Calculated properties

Zn-doped wurtzite GaN with 6.25% cation substitution and compensating N vacancies on 2.08% of N sites (stress-free, one quasi-random Ga45Zn3N47 cell) was studied in HSE06 hybrid DFT (remark: not checked against measurements), where its longitudinal acoustic velocity along c (open circuit) equals 7.94 km/s.
wurtzite-type AlN doped with zinc on 8.33% of the cation sites and oxygen on 8.33% of the anion sites (stress-free, one quasi-random Al44Zn4N44O4 cell) was studied in HSE06 hybrid DFT, where its longitudinal acoustic velocity along c (open circuit) equals 10.57 km/s.
Within r2SCAN+rVV10, w-Al$_{0.67}$Sc$_{0.33}$N:In with In at 16.7% of cation sites (stress-free, one quasi-random Al24Sc16In8N48 cell) is found to have a longitudinal acoustic velocity along c (open circuit) of 7.76 km/s.
Within DFT-LDA, wurtzite AlN with Zn on 16.7% of the cation sites and Si on 16.7% of the cation sites ((0001) film at +2% biaxial strain, one quasi-random Al32Zn8Si8N48 cell) (remark: not checked against measurements) is found to have a longitudinal acoustic velocity along c (open circuit) of 9.77 km/s.
w-AlN:Sc with Sc at 29.2% of cation sites (stress-free, one quasi-random Al34Sc14N48 cell) was studied in GGA-PBEsol, where its longitudinal acoustic velocity along c (open circuit) equals 8.80 km/s.
Within GGA-PBEsol, wurtzite-type AlN doped with magnesium on 2.08% of the cation sites and oxygen on 2.08% of the anion sites (stress-free, one quasi-random Al47MgN47O cell) is found to have a longitudinal acoustic velocity along c (open circuit) of 10.74 km/s.
w-AlN:Sc with Sc at 41.7% of cation sites ((0001) film at +1% biaxial strain, one quasi-random Al28Sc20N48 cell) was studied in r2SCAN+rVV10 (remark: not checked against measurements), where its longitudinal acoustic velocity along c (open circuit) equals 8.17 km/s.
Within r2SCAN meta-GGA, w-ZnO:Mg with Mg at 50% of cation sites ((0001) film at 0% biaxial strain, one quasi-random Zn24Mg24O48 cell) (remark: not checked against measurements) is found to have a longitudinal acoustic velocity along c (open circuit) of 7.08 km/s.
Within r2SCAN+rVV10, w-AlN:Lu with Lu at 8.33% of cation sites ((0001) film at 0% biaxial strain, one quasi-random Al44Lu4N48 cell) (remark: not checked against measurements) is found to have a longitudinal acoustic velocity along c (open circuit) of 9.41 km/s.
Within HSE06 hybrid DFT, w-Al$_{0.67}$Sc$_{0.33}$N:Ga with Ga at 33.3% of cation sites (stress-free, one quasi-random Sc16Al16Ga16N48 cell) is found to have a longitudinal acoustic velocity along c (open circuit) of 7.88 km/s.
wurtzite GaN:Hf with 18.8% cation-site substitution and 6.25% of cation sites vacant for charge compensation (stress-free, one quasi-random Ga36Hf9N48 cell) was studied in GGA-PBEsol (remark: not checked against measurements), where its longitudinal acoustic velocity along c (open circuit) equals 5.53 km/s.
w-GaN:Sc with Sc at 58.3% of cation sites (stress-free, one quasi-random Sc28Ga20N48 cell) was studied in DFT-LDA (remark: not checked against measurements), where its longitudinal acoustic velocity along c (open circuit) equals 6.91 km/s.
Within r2SCAN meta-GGA, w-GaN:B with B at 4.17% of cation sites ((0001) film at 0% biaxial strain, one quasi-random Ga46B2N48 cell) (remark: not checked against measurements) is found to have a longitudinal acoustic velocity along c (open circuit) of 8.25 km/s.
Within r2SCAN meta-GGA, wurtzite-type Al$_{0.67}$Sc$_{0.33}$N doped with titanium on 4.17% of the cation sites and carbon on 4.17% of the anion sites (stress-free, one quasi-random Al30Sc16Ti2C2N46 cell) is found to have a longitudinal acoustic velocity along c (open circuit) of 8.67 km/s.
wurtzite AlN co-doped with Zn (16.7% of cation sites) and Zr (16.7% of cation sites) ((0001) film at +3% biaxial strain, one quasi-random Al32Zn8Zr8N48 cell) was studied in r2SCAN+rVV10 (remark: not checked against measurements), where its longitudinal acoustic velocity along c (open circuit) equals 8.04 km/s.
wurtzite AlN co-doped with Be (16.7% of cation sites) and Ge (16.7% of cation sites) (stress-free, one quasi-random Al32Be8Ge8N48 cell) was studied in GGA-PBEsol, where its longitudinal acoustic velocity along c (open circuit) equals 10.05 km/s.
Within r2SCAN+rVV10, wurtzite-type AlN doped with zinc on 4.17% of the cation sites and oxygen on 4.17% of the anion sites (stress-free, one quasi-random Al46Zn2N46O2 cell) is found to have a longitudinal acoustic velocity along c (open circuit) of 10.91 km/s.
Within r2SCAN meta-GGA, w-Al$_{0.83}$Sc$_{0.17}$N:Gd with Gd at 16.7% of cation sites (stress-free, one quasi-random Al32Sc8Gd8N48 cell) is found to have a longitudinal acoustic velocity along c (open circuit) of 7.74 km/s.
wurtzite AlN co-doped with Sr (4.17% of cation sites) and Ge (4.17% of cation sites) (stress-free, one quasi-random Al44Sr2Ge2N48 cell) was studied in r2SCAN+rVV10, where its longitudinal acoustic velocity along c (open circuit) equals 10.42 km/s.
wurtzite GaN with Zn on 4.17% of the cation sites and Ge on 4.17% of the cation sites (stress-free, one quasi-random Ga44Zn2Ge2N48 cell) was studied in DFT-LDA (remark: not checked against measurements), where its longitudinal acoustic velocity along c (open circuit) equals 8.10 km/s.
wurtzite Al0.75Sc0.25N with Zr on 18.8% of the cation sites and compensating vacancies on 6.25% of the cation sites (stress-free, one quasi-random Al24Sc12Zr9N48 cell) was studied in DFT-LDA, where its longitudinal acoustic velocity along c (open circuit) equals 7.34 km/s.
Within r2SCAN meta-GGA, wurtzite AlN co-doped with Mg (16.7% of cation sites) and Ti (16.7% of cation sites) ((0001) film at +3% biaxial strain, one quasi-random Al32Mg8Ti8N48 cell) (remark: not checked against measurements) is found to have a longitudinal acoustic velocity along c (open circuit) of 8.52 km/s.
Within GGA-PBEsol, wz-AlN with O impurities on 6.25% of anion lattice sites, compensated by vacancies on 2.08% of cation lattice sites ((0001) film at -2% biaxial strain, Al47N45O3 cell) (remark: not checked against measurements) is found to have a longitudinal acoustic velocity along c (open circuit) of 11.09 km/s.
Within r2SCAN+rVV10, wurtzite GaN with In on 16.7% of the cation sites (stress-free, one quasi-random Ga40In8N48 cell) (remark: not checked against measurements) is found to have a longitudinal acoustic velocity along c (open circuit) of 7.64 km/s.